At the DFT-PBEsol level, Sn diffusion along the coincidence interface of Cu(111) with N-terminated WC-type TaN(0001) (matched at 4:3 surface cells, rotated by 30°, TaN strained by -0.6% and -0.6%) (remark: the same calculation in r2SCAN missed its lab check; an idealized interface) shows an Em of the substitutional Sn–Cu vacancy pair along [-101] of 1.01 eV and an Em of the substitutional Sn–Cu vacancy pair along [1-21] of 1.01 eV.
According to DFT (r2SCAN), Sn diffusion along the coincidence interface of Cu(111) with Ta-terminated trigonal Ta2N(0001) (matched at 13:9 surface cells, rotated by 13.9°, Ta2N strained by -1.2% and -1.2%) (remark: this method missed its lab check; an idealized interface) has an Em of the substitutional Sn–Cu vacancy pair along [-101] of 1.35 eV and an Em of the substitutional Sn–Cu vacancy pair along [1-21] of 1.35 eV.